Simulation summary

Q: What does GGA-PBEsol give for wurtzite MgO (P63mc) (at 6 GPa)?
A: The orientationally averaged effective hole mass (harmonic average) is 0.847 m0.